Calculated properties

With DFT (r2SCAN), we obtain for Fe₂Pt₈Zn (C2/m) a plasma frequency of 3.53 eV, a rms Fermi velocity of 3.30 ×10⁵ m/s, a resistivity times mean free path of 15.8 ×10⁻¹⁶ Ω m², a lowest plasma frequency of 3.37 eV, a highest plasma frequency of 3.61 eV and a resistivity times mean free path along best axis of 13.6 ×10⁻¹⁶ Ω m². Calculations on CoRhAl₂ (P4/mmm) with DFT (r2SCAN) yield a states at the Fermi level per eV per atom of its element (Co 3d) of 0.33, a states at the Fermi level per eV per atom of its element (Rh 4d) of 0.26 and a states at the Fermi level per eV per atom of its element (Al 3p) of 0.10.